With mBJ, we obtain for trigonal AlGaAsSb [P3m1] an electron effective mass of 0.19 m_e. With rev-vdW-DF2, we obtain for trigonal MoWSe2Te2 [P3m1] (-1.5% uniaxial strain along [11-20]) (remark: doubtful) an electron effective mass of 0.53 m_e. With r2SCAN, we obtain for monoclinic AlSc3B2N6 [Cm] an electron effective mass of 1.58 m_e. With r2SCAN, we obtain for trigonal ZnS [P3m1] an electron effective mass of 0.20 m_e. In experiments on ZnS (hexagonal (C6v)), the electron mass is 0.28 m_e (single crystal). With r2SCAN, we obtain for orthorhombic Li5PS4Cl2 [Amm2] (+1% biaxial strain in the (001) plane, other dimensions held) an electron effective mass of 1.21 m_e. With r2SCAN, we obtain for GeSi2N4 [R3m] (at 4 GPa) an electron effective mass of 0.36 m_e. Calculations on monoclinic Cd2MgSe3 [P2_1] (+0.5% uniaxial strain along [010]) with PBEsol (remark: doubtful: it relaxed to a cell whose proportions differ from the given one's by over 8%) yield an electron effective mass of 0.11 m_e. Calculations on monoclinic Al3In2Y3N8 [Cm] (-1.6% biaxial strain in the (001) plane) with PBEsol (remark: doubtful) yield an electron effective mass of 0.50 m_e. Calculations on SnWO5 [I4mm] with r2SCAN+D3(BJ) yield an electron effective mass of 1.28 m_e. Calculations on rhombohedral AlBi2ScO6 [R-3] with mBJ (remark: doubtful) yield an electron effective mass of 0.56 m_e. With rev-vdW-DF2, we obtain for monoclinic Ge7Si5 [Cm] (remark: doubtful) an electron effective mass of 0.27 m_e. With PBEsol, we obtain for tetragonal Ti2SrBaO6 [P4/mmm] (-0.5% biaxial strain in the (110) plane) an electron effective mass of 0.55 m_e. With PBEsol, we obtain for SnSi5 [C2/m] (remark: doubtful: the gap is so narrow that the bands may be inverted) an electron effective mass of 0.27 m_e. With PBEsol, we obtain for trigonal Cu2ClI [P3m1] an electron effective mass of 0.19 m_e. With r2SCAN, we obtain for tetragonal MoNiSr2O6 (+2% uniaxial strain along [100]) an electron effective mass of 1.26 m_e. Calculations on monoclinic Mo4Se3S5 [Cm] (-3.6% biaxial strain in the (100) plane) with LDA (remark: doubtful) yield an electron effective mass of 0.48 m_e. With PBEsol, we obtain for tetragonal CdPbCs2Cl6 [P4/mmm] (+1% biaxial strain in the (001) plane, other dimensions held) an electron effective mass of 0.37 m_e. Calculations on M'-TaYO4 (-2.25% biaxial strain in the (001) plane, other dimensions held) with PBE yield an electron effective mass of 1.74 m_e. Calculations on trigonal MgGe2ZrO5 [P3m1] with r2SCAN yield an electron effective mass of 0.68 m_e. With r2SCAN+rVV10, we obtain for orthorhombic ZnSiN2 an electron effective mass of 0.34 m_e. With PBE, we obtain for tetragonal SnTiSr2O6 [P4mm] (+0.75% biaxial strain in the (001) plane) an electron effective mass of 3.01 m_e. With PBEsol, we obtain for trigonal Zn3S2Se [P3m1] (at 6 GPa) an electron effective mass of 0.16 m_e. With PBEsol, we obtain for rhombohedral Nb2LiNaO6 [R3] (-1% biaxial strain in the (11-20) plane) an electron effective mass of 1.15 m_e. With r2SCAN, we obtain for orthorhombic CdYCsSe3 [Cmcm] (remark: doubtful) an electron effective mass of 0.62 m_e.